Calculated properties

formula	symmetry	method	result
SrLaAuTe3	Pnma	r2SCAN+rVV10	field gradient Vzz (Au) -6.92 ×10²¹ V/m²; field gradient's asymmetry (Au) 0.35; quadrupole coupling size (Au) 91.6 MHz; highest NQR line (Au) 46.7 MHz
tetragonal YAuIn2 intermetallic	No. 139	DFT-r2SCAN	field gradient Vzz (Au) -4.78 ×10²¹ V/m²; field gradient's asymmetry (Au) 0.00; quadrupole coupling size (Au) 63.2 MHz; highest NQR line (Au) 31.6 MHz
monoclinic Ba2Au intermetallic	No. 12	r2SCAN+rVV10	field gradient Vzz (Au) -7.19 ×10²¹ V/m²; field gradient's asymmetry (Au) 0.42; quadrupole coupling size (Au) 95.1 MHz; highest NQR line (Au) 48.9 MHz
tetragonal TaRh2Pt intermetallic	No. 123	DFT-r2SCAN	field gradient Vzz (Ta) 0.94 ×10²¹ V/m²; quadrupole coupling size (Ta) 71.9 MHz; highest NQR line (Ta) 15.4 MHz